a polar o-phase (Pca21) ZrO<sub>2</sub> (111) film with 5 layers of metal ions and vacuum on both sides (P ∥ c, 2 × (O → NH) per face, 46 Å² cell) was studied in r2SCAN+rVV10 (remark: not checked against measurements), where its average cation–NH bond length for 3-fold coordinated NH on the positive polar surface equals 2.30 Å, its average Bader charge q<sub>B</sub> of NH bridging 3 cations on the positively polarised face equals -1.25 e, its average bond length d<sub>avg</sub> of O coordinated to 2 metal atoms at the surface with positive polarization charge equals 2.02 Å, its mean Bader charge of 2-coordinate oxygen at the positively polarised face equals -1.29 e, its average bond length d<sub>avg</sub> of O coordinated to 3 metal atoms at the surface with positive polarization charge equals 2.15 Å and its mean Bader charge of 3-coordinate oxygen at the positively polarised face equals -1.36 e.
Within r2SCAN+rVV10, an unsupported 8-cation-layer HfO<sub>2</sub> (100) slab cleaved from the tetragonal P42/nmc phase (indexing cell 3.6 Å × 3.6 Å × 5.2 Å, O-to-NH substitution density of 1 per 37 Å² per side) (remark: not checked against measurements; the film left that phase as it relaxed, and what it became depends on the search) is found to have a mean d(M–NH) for surface NH bonded to 3 cations of 2.25 Å, a mean Bader charge q<sub>B</sub> of surface NH species shared by 3 metal centres of -1.20 e, a mean bond length of surface oxygen with 3 cation neighbours of 2.12 Å and an average Bader charge of 3-fold coordinated surface O of -1.32 e.
Within r2SCAN+rVV10, a polar o-phase (Pca21) Hf<sub>0.5</sub>Zr<sub>0.5</sub>O<sub>2</sub> (011) film with 8 layers of metal ions and vacuum on both sides (polar axis c, Hf and Zr in alternate planes, with 1 × (O replaced by NH) on each face per 37 Å² cell, faces named by its polarization as cut) (remark: not checked against measurements; the film left that phase as it relaxed, and what it became depends on the search) is found to have an average cation–NH bond length for 3-fold coordinated NH on the positive polar surface of 2.26 Å, an average Bader charge q<sub>B</sub> of NH bridging 3 cations on the positively polarised face of -1.20 e, an average bond length d<sub>avg</sub> of O coordinated to 3 metal atoms at the surface with positive polarization charge of 2.14 Å and a mean Bader charge of 3-coordinate oxygen at the positively polarised face of -1.32 e.
Within r2SCAN+rVV10, a (0001) slab in vacuum with 6 cation layers cleaved from bulk wurtzite AlN (space group P6_3mc) (2×2 slab, positive and negative faces covered with OH⁻ and H⁺, respectively, at 4 per 33 Å² each) (remark: not checked against measurements) is found to have an average cation–NH bond length for 3-fold coordinated NH on the positive polar surface of 1.96 Å, an average Bader charge q<sub>B</sub> of NH bridging 3 cations on the positively polarised face of -1.48 e, an average bond length d<sub>avg</sub> of O coordinated to 4 metal atoms at the surface with positive polarization charge of 2.04 Å and a mean Bader charge of 4-coordinate oxygen at the positively polarised face of -1.68 e.
Within r2SCAN+rVV10, a free-standing (001) film of 6 cation layers cut from β (C2/m) Ga2O3 (indexed on a 12.2 × 3.0 × 5.8 Å cell, 2×1 cell, with 1 NH3 taken up on each face per 37 Å² cell) (remark: not checked against measurements) is found to have a mean d(M–NH) for surface NH bonded to 3 cations of 2.00 Å, a mean Bader charge q<sub>B</sub> of surface NH species shared by 3 metal centres of -1.02 e, a mean bond length of surface oxygen with 2 cation neighbours of 1.89 Å, an average Bader charge of 2-fold coordinated surface O of -1.25 e, a mean bond length of surface oxygen with 3 cation neighbours of 1.86 Å and an average Bader charge of 3-fold coordinated surface O of -1.30 e.